Simulation summary

[r2SCAN] carbon dangling bond (three silicon neighbors) with added fluorine near the interface between Al2O3 and the (0001) face of 4H-SiC, interface 2 (Al2O3 on the carbon face, (000-1), of 4H-SiC), 1.0 Å into the 4H-SiC (remark: one site in one model; a lower structure may be missing; the passivant doesn't stay bonded at the defect; the defect moves or rebonds away from this site; the same calculation in HSE06 missed its lab check): Fermi level above the 4H-SiC VBM at which charge states 0 and -1 have equal formation energy = 0.32 eV, Fermi level above the 4H-SiC VBM at which charge states -1 and -2 have equal formation energy = 0.64 eV
[TASK] C vacancy near the SiO2-covered polar faces of 4H-SiC, in 4H-SiC at a depth of 1.3 Å from its Si-face (0001) interface with SiO2 (no. 1), 4 Si in the site's first shell (remark: one site in one model; a metastable level in HSE06; the same calculation in HSE06 missed its lab check): Fermi level above the 4H-SiC VBM at which charge states -1 and -2 have equal formation energy = 2.44 eV